Simulation summary

## Ag at the Σ3 (111)[1-10] symmetric tilt grain boundary in bcc W, substituting for W, 5.75 solute atoms per nm²
LAK + Landauer transport results
remark: the same calculation in r2SCAN missed its lab check on pure metals' clean boundaries; may not be converged
segregation-induced change in GB specific resistance: 0.6 fΩ m²
Sharvin-corrected specific resistance: 2.28 fΩ m²
R̄: 62.7 %
area-normalized Landauer conductance: 0.2750 ×10¹⁵ S/m²